DFT results

* Sb2OSe2 (No. 12): rVV10 electron effective mass 0.26 m₀
* ordered ZnSe0.5Te0.5 (No. 156): DFT-PBEsol electron effective mass 0.09 m₀
* InAlPSb (No. 17): DFT (LDA) electron effective mass 0.08 m₀
* CsRbLi2Zn2O4 (No. 21): DFT (r2SCAN) electron effective mass 0.34 m₀
* AgZn2InSe4 (No. 121): TM electron effective mass 0.08 m₀
* KAlSiO4 (No. 82): DFT-PBEsol electron effective mass 0.50 m₀
* H4SnNI3 (No. 146): r²SCAN+rVV10 electron effective mass 0.39 m₀
* ordered ZnTe0.25Se0.75 (No. 8): DFT (r2SCAN) (remark: doubtful: this method may have relaxed the cell to another structure than the given one) electron effective mass 0.18 m₀
* CsLi2Sb (Amm2): DFT (LDA) electron effective mass 0.23 m₀
* AuRhS2 (No. 166): TASK electron effective mass 0.36 m₀
* Mg3BeO4 (Cm): MS0 electron effective mass 0.39 m₀
* TlInCl4Br2 (No. 1): rVV10 electron effective mass 0.51 m₀